Calculated properties

Q: What does HISS give for Ga substituting for Ge in Mn2Ni3Ge (R-3m) (1 in 4)?
A: The mean density of states in a window of roughly ±0.4 eV centred on E$_F$ is 0.293 states/eV per atom, the spin polarisation near the Fermi level is -19.96 %, the total spin moment per cell is 40.25 μ_B and the largest single-site spin moment (m$_{max}$) is 4.443 μ_B.

Q: What does PBEsol give for substitutional tin on the indium site in rhombohedral InAg$_5$ (R3m) (site fraction 1/4) (remark: doubtful)?
A: The mean density of states in a window of roughly ±0.4 eV centred on E$_F$ is 0.252 states/eV per atom.

Task: estimate the WC result for the neutral silicon vacancy (site 1 of 3) in tetragonal Cu$_4$Ca$_2$Si$_3$P (P4mm) (30 atoms per supercell).
Answer: mean density of states in a window of roughly ±0.4 eV centred on E$_F$ 0.283 states/eV per atom

Task: estimate the r²SCAN+D3(BJ) result for Zn substituting for Cu (site 1 of 2) in TiCu2 (P63/mmc) (1 in 24).
Answer: mean density of states in a window of roughly ±0.4 eV centred on E$_F$ 0.740 states/eV per atom, spin polarisation near the Fermi level 17.17 %, total spin moment per cell 20.32 μ_B and largest single-site spin moment (m$_{max}$) 1.278 μ_B

Q: What does r²SCAN+SOC give for Ti3Ni4 (R-3)?
A: The mean density of states in a window of roughly ±0.4 eV centred on E$_F$ is 0.781 states/eV per atom.

Q: What does SG4 give for orthorhombic Ti$_2$WNbO$_8$ (Cmm2)?
A: The mean density of states in a window of roughly ±0.4 eV centred on E$_F$ is 0.474 states/eV per atom.

Task: estimate the r²SCAN result for neutral antisite hafnium on the rhodium sublattice in tetragonal Al$_2$Cu$_2$NiRhHf$_2$ (P$\bar{4}$m2) (32 atoms per supercell).
Answer: mean density of states in a window of roughly ±0.4 eV centred on E$_F$ 0.548 states/eV per atom

Task: estimate the vdW-DF2 result for substitutional iridium on the ruthenium site in tetragonal Pd$_3$RuSc$_4$ (P4/mmm) (site fraction 1/4).
Answer: mean density of states in a window of roughly ±0.4 eV centred on E$_F$ 0.616 states/eV per atom